DFT results

When tetragonal ThTe4 (space group P4/nbm) (temperature: 300, doping: 20) is calculated with scattering in proportion to the density of states in r2SCAN with spin-orbit coupling, the S (n-type, 10²⁰ cm⁻³, 300 K, τ ∝ 1/DOS) is -253 μV/K and the Seebeck coefficient at 300 K and a hole concentration of 10²⁰ cm⁻³ (scattering rate proportional to the DOS) is 66 μV/K. We ran scattering in proportion to the density of states in r2SCAN with spin-orbit coupling on monoclinic OsAs2Se (space group P21/c) (temperature: 300, doping: 20) and found that its S (n-type, 10²⁰ cm⁻³, 300 K, τ ∝ 1/DOS) is -21 μV/K and its Seebeck coefficient at 300 K and a hole concentration of 10²⁰ cm⁻³ (scattering rate proportional to the DOS) is -10 μV/K.